Calculated properties

| compound | system | functional | remark | Bader charge of Ru (ground state) [e] | Bader charge of Ru (with the core hole, counting its charge) [e] | range of the initial-state Ru 3d5/2 shifts over the like atoms (highest less lowest) [eV] |
|---|---|---|---|---|---|---|
| bare Ru(0001) | surface Ru atom (bonded to 9 Ru, and to Cl of the adsorbate; level with the adsorbate-free surface's top heavy atom; one of 8 alike) beside the adsorbed product of the step MoCl4* → MoCl3* + Cl* (earlier: MoCl5 dissociates at its bond to Cl), coverage 0.99 per nm² | r2SCAN on r2SCAN+rVV10 geometries | the product may have lower forms | 0.07 | -0.21 | 0.13 |